rev-vdW-DF2 gives ZrCl4 adsorbed on bare RuAl(110) (coverage 1.00 per nm², intact) a shortest bond from adsorbate Zr to surface Ru of 2.33 Å.